{"compound": "initially bare Ag(111), after adsorbing 6.9 O per nm²", "system": "0.86 nm² cell", "method": "r²SCAN+rVV10", "remark": "a rebuilt layer, which a real surface needn't reach; from a provisional projection", "pre-modification mean ICOHP of intact back bonds to Ag for lifted surface Ag coordinated by 2 added O [eV]": -0.67, "average ICOHP of the intact back bonds to Ag after modification, for a lifted surface Ag atom bonded to 2 added O [eV]": -0.37}